Calculations on Cu2Ga2Te3Se (space group C2) with HSE (remark: doubtful: it includes the strain energy of another functional's geometry) yield an energy of mixing ΔE_mix (reference states: CuGaSe₂ and CuGaTe₂, both in space group I4̄2d) of 11.08 meV per atom.